First-principles data

compound; system; method; remark; shortest bond length Ir-Ir [Å]; longest bond length Ir-Ir [Å]; bond length Ir-O (to the adsorbate) [Å]
(2×2) phase of fcc-site O on Ir(111) at 1/4 ML coverage; "surface Ir atom (bonded to 9 Ir, and to O of the adsorbate; 1.2 Å below the adsorbate-free surface's top heavy atom) beside intact adsorbed SiMe3(OMe), at a coverage of 0.98/nm²"; r2SCAN+rVV10; a bond of the surface opens; 2.67; 2.74; 2.46